Simulation summary

Within DD-r2SCAN, Zr on Si's site in β-Si3N4 in P63/m (in its lowest form at each charge) (remark: not checked against measurements) is found to have a transition level above valence band (0/-1) of 5.08 eV, a pressure coefficient of the transition level's height above the valence band (0/-1) of 10 meV/GPa and a pressure coefficient of the transition level's depth below the conduction band (0/-1) of 4 meV/GPa.
V(O)–C(O) in monoclinic gallium oxide (charge -2, at a 4-fold site of O and a 3-fold site of O, C1 symmetry, local vibrational mode: the only one, mainly a stretch of Ga-C) was studied in r²SCAN, where its share of the mode's kinetic energy (on the defect's C) equals 0.89 and its share of the mode's kinetic energy (on a Ga 1.87 Å from the defect's C) equals 0.04.
Within r2SCAN+rVV10, wurtzite-type ZnO containing 8.33 at.% substitutional selenium on an anion basis (supercell of Zn48O44Se4, σij = 0 for all components) is found to have an effective coordination number of Zn of 3.8, a mean bond length of Zn of 1.982 Å, an effective coordination number of O of 4.0, a mean bond length of O of 1.976 Å, an effective coordination number of Se of 4.3 and a mean bond length of Se of 2.397 Å.
Within r2SCAN+rVV10 on rescaled rev-vdW-DF2 geometries, inward migration of hydrogen at the Al/Rh-terminated (110) surface of RhAl (1.3 H/nm², most stable surface site → most stable subsurface site within the top 2.15 Å) (remark: not checked against measurements) is found to have an overall barrier (without zero-point energy) of 1.31 eV.
Within ωB97M-V//ωB97X-D3(BJ), the breakup of the free negative ion Ga(AsH3)⁻ into AsH3 and a singly charged gallium anion (remark: not checked against measurements; an atom's spin-orbit lowering may be too small) is found to have a dissociation energy at 0 K of 0.21 eV.
the gas-phase dissociative electron attachment e⁻ + Hf(NMe2)2(OH) → Hf(NMe2)(OH) + NMe2⁻ was studied in ωB97M-V//ωB97X-D3(BJ) (remark: not checked against measurements), where its thermochemical threshold energy at 0 K equals 3.16 eV.
Within PBE0-D3(BJ)//ωB97X-D3(BJ), the gas-phase dissociative electron attachment e⁻ + GePhCl3 → GePhCl2⁻ + Cl (remark: not checked against measurements) is found to have a thermochemical threshold energy at 0 K of 0.99 eV.
The (111) facet of scandium trialuminide (Al3Sc) in Pm-3m was studied in RPBE//rev-vdW-DF2 (remark: not checked against measurements), where its surface energy equals 1.09 J/m².
A W(In) center in indium gallium zinc oxide (ZnInGaO4) in R3m (chemical potentials referenced to the elemental phases) was studied in HSE06 (remark: a hybrid suits this metal reservoir poorly; not checked against measurements), where its formation energy with Fermi level in mid gap equals -2.01 eV, its most stable charge with Fermi level in mid gap equals 3 e, its formation energy with Fermi level at valence band top (charge +3) equals -6.57 eV, its formation energy with Fermi level at valence band top (charge +2) equals -4.66 eV and its formation energy with Fermi level at valence band top (charge +1) equals -1.99 eV.
anion dissociation (ZnClI⁻ → ZnI⁻ + Cl, gas phase) was studied in ωB97M-V//ωB97X-D3(BJ) (remark: not checked against measurements), where its dissociation energy at 0 K equals 3.23 eV.
Within r²SCAN, F solute at the Σ9(221)[1-10] STGB in bcc Mo (solute concentration at the boundary of 1 atom/0.89 nm²) (remark: this method missed its lab check) is found to have a segregation energy from a substitutional site in bulk Mo (negative if bound) (most stable site) of -2.94 eV.
Within r²SCAN, a Zn atom (neighbours O at 1.91, 1.96, 2.02 and 2.08 Å; nearest metal In at 3.06 Å; 2.66 Å from the defect) at interstitial H (charge +1; as a hydroxyl; nearest metals In at 2.5 Å, In at 2.7 Å, Zn at 2.7 Å, In at 2.9 Å and In at 3.1 Å) in amorphous 10:1:1 indium-gallium-zinc oxide (remark: such values missed their lab check; a learned potential made the glass) is found to have a quadrupole coupling C_Q of ⁶⁷Zn of 36.2 MHz and a field-gradient asymmetry η of 0.65.
Within rev-vdW-DF2, cadmium atom replacing tin in a free-standing 1T-SnSe2 monolayer (remark: such values missed their lab check) is found to have a transition level above valence band (0/-1) of 0.70 eV, a transition level below conduction band (0/-1) of 0.01 eV, a transition level relative to the vacuum level (0/-1) of -5.48 eV, a transition level above valence band (-1/-2) of 1.24 eV, a transition level below conduction band (-1/-2) of -0.52 eV and a transition level relative to the vacuum level (-1/-2) of -4.94 eV.
wurtzite Al0.75Sc0.25N with Hf on 8.33% of the cation sites and C on 8.33% of the anion sites (stress-free, one quasi-random Al32Sc12Hf4C4N44 cell) was studied in r2SCAN+rVV10 (remark: this method missed its lab check), where its optical permittivity perpendicular to c equals 5.29 and its optical permittivity along c equals 5.75.
Within r2SCAN-D4//PBE0-D3(BJ), the gas-phase reaction TiCp2F2 → TiCp2F + F is found to have a bond dissociation enthalpy at 298 K of 482.3 kJ/mol.
wurtzite GaN containing 41.7 at.% lutetium relative to total cations (fully relaxed, one Ga28Lu20N48 SQS, uniform switching through the layered hexagonal (P6_3/mmc) structure) was studied in r2SCAN+rVV10 (remark: this method missed its lab check; real films switch at far lower fields), where its intrinsic coercive field from the path's steepest slope (forward) equals 17.3 MV/cm and its intrinsic coercive field from the path's steepest slope (backward) equals 18.8 MV/cm.
Within HSE06, Te on C's site in C in Fd-3m (charge -1, 1 unpaired electron, Te relaxed off the site) (remark: from a small supercell, whose images affect the defect strongly) is found to have a distance from Te to C (the 5th to 6th nearest C among the neighbors of Te and of its starting site) of 2.14 Å, a stretching force constant between Te and C (the 5th to 6th nearest C among the neighbors of Te and of its starting site) of 9.3 eV/Å², a distance from Te to C (the 7th nearest C among the neighbors of Te and of its starting site) of 2.26 Å and a stretching force constant between Te and C (the 7th nearest C among the neighbors of Te and of its starting site) of 11.3 eV/Å².
wurtzite AlN in which Ti replaces 4.17% of the cations and C replaces 4.17% of the anions (fully relaxed, single Al46Ti2C2N46 SQS) was studied in r2SCAN+rVV10 (remark: not checked against measurements), where its lattice constant a equals 3.122 Å and its lattice constant c equals 4.972 Å.
tetragonal (P42/nmc) HfO2 co-doped with 3.12 at.% Al and 3.12 at.% Nb (cation basis) (fully relaxed, single Hf30AlNbO64 SQS) was studied in r²SCAN (remark: the same calculation in r2SCAN+rVV10 missed its lab check; the tetragonal cell is distorted, and is tetragonal only on average; the cell is held, and may deform if free; functionals disagree widely), where its mean static permittivity (at fixed strain) equals 30.0, its lowest principal static permittivity (at fixed strain) equals 17.3, its middle principal static permittivity (at fixed strain) equals 24.2 and its highest principal static permittivity (at fixed strain) equals 48.5.
Within LDA, HfO2 (polar orthorhombic, No. 29) doped with In and Ta on 6.25% and 6.25% of the cation sites respectively (fully relaxed (zero stress), one Hf28In2Ta2O64 SQS realization, single ferroelectric domain, Voigt axes 1 ∥ long lattice vector and 3 ∥ P counted from fluorite) (remark: not checked against measurements) is found to have an elastic constant C44 of 94 GPa, an elastic constant C55 of 97 GPa and an elastic constant C66 of 138 GPa.
Within r2SCAN+rVV10, the etch step HBr(g) → Br (on 2 Zr) + H (on 1 O) (HBr splitting its H-Br bond, starting over Zr and O) on monoclinic ZrO2 (001) surface without adsorbates (lateral cell size: 1.07 nm²) (remark: not checked against measurements; other bonds change too; the surface is metastable, as it has a lower form) is found to have an energy of the same dissociation (from the separated reactants to its lowest product found, which may be bonded otherwise than in the equation) of -2.80 eV.
Within PBE0-D3(BJ), gaseous W(NEt2)5 is found to have a dipole moment of 0.37 D, a HOMO energy of -4.10 eV, a theoretical HOMO-LUMO gap of 3.21 eV, a zero-point energy of 1835.3 kJ/mol, a standard entropy at 298 K of 884 J/(mol K) and a harmonic wavenumber of the strongest infrared band of 1042 cm-1.
the Σ39 (752)[-111] symmetric tilt grain boundary in CsCl-type RuAl was studied in r²SCAN, where its radius of the largest interstitial hole, to the nearest nucleus equals 2.10 Å.
a rutile cell of 16 TiO2 formula units with 2 Ti replaced with Al and 1 O atom removed (most energetically favorable configuration examined, (110) film with +1% biaxial misfit strain, symmetry Cm, ideal rutile parent-cell axes a ≤ b) was studied in PBEsol (remark: not checked against measurements; the rutile cell can't hold a distortion that may lower it; for one orientation of the dopants; undoped rutile TiO2 comes out much too soft; includes local shifts around the defects), where its mean polar displacement of Ti along a equals 0.037 Å, its mean polar displacement of Ti along b equals 0.037 Å and its mean polar displacement of Ti along c equals 0.060 Å.
Within optB86b-vdW on r2SCAN geometries, Ru diffusion by exchange with a vacancy in zirconium carbide (ZrC) in Fm-3m (substitutional on the C site, paired with V_C) (remark: not checked against measurements; activation energies built on it missed their lab check) is found to have a migration barrier (in all three dimensions) of 2.33 eV and a top of the highest hop in which the guest moves (above the lowest guest-vacancy pair) of 0.28 eV.
The etch step (*Si)SiI3 + HCl(g) → *SiH + SiI3Cl(g) (HCl breaking the last Si-Si back bond) on Si(111) surface with each topmost Si atom bonded to one H atom (lateral cell size: 1.15 nm²) was studied in transition-state theory on HSE06-D3(BJ)//r2SCAN+rVV10 with a ωB97M-V cluster correction (remark: r2SCAN+rVV10 missed its lab check on barriers; a lower path may exist), where its log10 of the rate of crossing the barrier in s⁻¹ (from the gas at 1 Torr, per free site, 25 °C) equals -37.4, its log10 of the rate of crossing the barrier in s⁻¹ (from the gas at 1 Torr, per free site, 250 °C) equals -20.1, its log10 of the rate of crossing the barrier in s⁻¹ (from the gas at 1 Torr, per free site, 600 °C) equals -10.8, its log10 of the rate constant of crossing the barrier in s⁻¹ (from the adsorbed state, 25 °C) equals -31.8 and its log10 of the rate constant of crossing the barrier in s⁻¹ (from the adsorbed state, 250 °C) equals -13.2.
the dissociation of adsorbed BH2F into adsorbed BH2 and F on Ru(0001) was studied in rev-vdW-DF2 (remark: this method missed its lab check), where its energy of the transition state relative to the gas-phase reactant equals -0.84 eV.
hydrogen loss from adsorbed SiH2Cl2 (SiH2Cl2* → SiHCl2* + H*) on the Si/Ti-terminated C54-TiSi2(131) slab with bulk axes a < b < c was studied in RPBE//rev-vdW-DF2 (remark: not checked against measurements), where its reaction energy (each species adsorbed separately) equals -0.40 eV.
Within transition-state theory on r2SCAN+rVV10, the reaction [C6H5S]* + Hf(NMe2)4 → NMe2* + [C6H5S]Hf(NMe2)3 (Hf(NMe2)4 = tetrakis(dimethylamido)hafnium) at a full inhibitor layer of benzenethiol (bound by PhSH + OH* → C6H5S* + H2O; 4.2 per nm²) on amorphous HfO2 with 6.7 OH per nm² (1.19 nm² cell, gas at 10 Pa) (remark: not checked against measurements; from a constrained structure, not a true saddle; one patch of a glass that a learned potential made; with estimated vibrations) is found to have a log10 of the prefactor of the reaction from the adsorbed state in s⁻¹ (250 °C) of 7.5 and a log10 of the rate constant of the reaction from the adsorbed state in s⁻¹ (250 °C) of -15.4.
Within transition-state theory on HSE06-D3(BJ)//r2SCAN+rVV10, the reaction O-H* + Hf(OiPr)4 → O-Hf(OiPr)3* + iPrOH (Hf(OiPr)4 = tetraisopropoxohafnium) at a full inhibitor layer of bis(dimethylamino)dimethylsilane (bound by SiMe2(NMe2)2 + H* → SiC4H12N* + C2H7N; 2.1 per nm²), less one molecule per cell, on amorphous SiO2 with 4.1×10¹⁴ OH/cm² (1.45 nm² slab cell, gas phase at 10 Pa) (remark: not checked against measurements; an unconfirmed saddle; crowded by its periodic images; one patch of a glass that a learned potential made; the reference layer relaxed to a lower form; the slab has a lower form; with estimated vibrations) is found to have a Arrhenius activation energy of the reaction from the adsorbed state (250 °C) of 0.22 eV and a log10 of the rate constant of the reaction from the adsorbed state in s⁻¹ (250 °C) of 9.4.
Within rev-vdW-DF2 on r2SCAN+rVV10 geometries, one Ca atom on free-standing graphene with a divacancy whose 4 rim atoms are replaced by O (remark: not checked against measurements) is found to have a barrier to pass through the sheet from where it lands of 1.66 eV.
an adlayer of tmeda on Co/Si-terminated CoSi(100) (1.56 nm² cell, tmeda: tetramethylethylenediamine) was studied in optB88-vdW//rev-vdW-DF2 (remark: not checked against measurements; lies above a mixture of thinner and denser layers in rev-vdW-DF2), where its mean adsorption energy per adsorbate (negative if bound) (1.9 per nm²) equals -1.64 eV.